* InAlP2 in P-4m2, substitutional niobium impurity at the aluminum site: DD-RSH-CAM r_min(Nb–P), charge state q = +2 2.39 Å, off-center displacement of Nb (charge state +2) 0.01 Å, r_min(Nb–P), charge state q = +1 2.43 Å, off-center displacement of Nb (charge state +1) 0.01 Å, r_min(Nb–P), charge state q = 0 2.47 Å, off-center displacement of Nb (charge state 0) 0.01 Å